First-principles data

* Ru2Al3 (space group I4/mmm), Zn migration by the vacancy mechanism, on Al's site, paired with a vacancy of Al: RPBE on r2SCAN geometries (remark: not checked against measurements; an upper bound; activation energies built on it missed their lab check) migration energy in the (001) plane 0.81 eV, upper bound on the 3D migration barrier 2.95 eV, highest saddle-point energy for solute jumps, relative to the most stable solute–vacancy pair 0.38 eV
* the reaction Ni(iPr-amd)2(g) + 2 SiH4(g) → NiSi2(s) + 2 CH3CH(CH3)NCHCH3(g) + 2 CH3CN(g) + C2H2(g) + 6 H2(g), iPr-amd: N,N'-diisopropylacetamidinate: ωB97M-V with measured sublimation enthalpies and rev-vdW-DF2's formation energy of the solid (remark: this method missed its lab check) enthalpy change of the reaction at 298 K 3.04 eV
* dissociation of adsorbed SiH2I2 into adsorbed SiH2I and I on the Cl-covered, Si-terminated TaSi2(10-12) surface (9.2 Cl nm⁻²), supercell area of 1.53 nm²: r2SCAN+rVV10//rev-vdW-DF2 (remark: the same calculation in rev-vdW-DF2 missed its lab check on clean surfaces' barriers; the surface itself rearranges; the layer rearranges into a lower form than its reference; it may split as it lands; the layer has a lower arrangement that the search missed; the barrier may be too high, as the path starts above the reactants' lowest state; counts from the reactant's rearranged layer; the top may be too high, as its layer is in a higher form than the reactant's; may include a further rebuilding of the surface; the layer is metastable; DFT didn't follow the whole path) activation barrier relative to the adsorbed reactant 2.72 eV
* wurtzite GaN with Li on 8.33% of the cation sites and Zr on 16.7% of the cation sites, stress-free, one quasi-random Ga36Zr8Li4N48 cell: LDA (remark: not checked against measurements) electromechanical coupling factor kt² 11.1 %
* C (space group Fd-3m), Ge on C's site next to Mg on C's site, net spin 0 μB at charge 0 and 1 μB at charge -1: HISS (remark: it has rearranged away from the named sites; the carrier changes its orbital on the way; from an extrapolated curve; such barriers missed their lab check, and real ones can be far lower) classical electron capture barrier at charge 0 from the configuration coordinate diagram 0.16 eV
* reaction AlH3(N(CH3)3)* → AlH3* + N(CH3)3* on Al/Ir-terminated IrAl(110) precovered with 3.9 Al per nm², supercell area of 1.02 nm²: RPBE//rev-vdW-DF2 (remark: the surface itself rearranges; the barrier may be far too high, as the path may not begin at the reactant's lowest pose; only an estimate, as no saddle converged) activation barrier relative to the adsorbed reactant 0.51 eV
* an O vacancy near the interface of Al-doped HfO2/SiO2 on Si(001), 0.8 Å into the amorphous SiO2 from interface 2, the first interface of SiO2 with HfO2, total charge +1, reaction: among the atoms of Si-H-Si, a step that breaks Si-H, O-Si and Hf-O and forms Si-Si, O-Hf, O-Hf, O-H, O-Hf and O-Al: HSE06 + transition-state theory with a kT/h prefactor (remark: one path at one site in one model; a more direct path may be much lower; an end point may not be fully relaxed; may include a change elsewhere in the stack; the products have a lower arrangement; not checked against measurements) log10 of the reverse-reaction rate per second with zero-point vibrational energy correction, 125 °C -4.6, log10 of the reverse-reaction rate per second with zero-point vibrational energy correction, 400 °C 2.8
* α-cristobalite SiO2(101) with 4.9 single silanols per nm², then modified (added HF: 3.7 per nm²), recoil ejection of HF from the surface, kick along the outward normal to the group HF as a whole, which has no covalent bonds to the surface and whose F lies 0.45 Å below the highest atom, 1.63 nm² cell at 0 K: r2SCAN (remark: not checked against measurements) unrelaxed binding energy of HF (cost of removal as a neutral unit, all atoms fixed) 1.33 eV